{"compound": "Rh3Al4 intermetallic", "space_group": "R-3m", "method": "MACE-MPA-0 (machine-learned potential)", "shear modulus (Hill average) [GPa]": 82.50, "Young's modulus (Hill average) [GPa]": 210.9, "elastic constant C11 [GPa]": 283.4, "elastic constant C12 [GPa]": 106.3, "elastic constant C13 [GPa]": 93.83, "elastic constant C33 [GPa]": 274.4}